Computed values

[PBEsol+U] monoclinic FeCl2 (C2/m): ω_max(Γ) with LO–TO splitting = 291 cm^-1